* clean (110)-oriented molybdenum surface, one impact of a neutral 50 eV Ar atom, incidence angle 55° from the surface normal, impact parameters 1.26 and 1.00 Å to two top-layer Mo atoms, slab at 0 K, depth measured from the topmost host atom, positive inward: r²SCAN molecular dynamics (remark: one trajectory, not a mean) potential energy change at 78.8 fs 11.09 eV, potential energy change at 121.4 fs 11.90 eV, potential energy change at 289.4 fs 4.73 eV
* clean GaSb(110), neutral Be atom on Ga's site, 1.58 nm² cell: HSE06-D3(BJ)//r²SCAN+rVV10 (remark: r2SCAN+rVV10 missed its lab check; its electronic state is in doubt) segregation energy from the sixth atomic layer to the top atomic layer, negative if favourable 0.30 eV, segregation energy, 6th atomic layer → 2nd atomic layer (negative = favourable) 0.11 eV, 6th-to-3rd-layer segregation energy, negative when segregation is favoured -0.01 eV, E(layer 4) − E(layer 6) -0.02 eV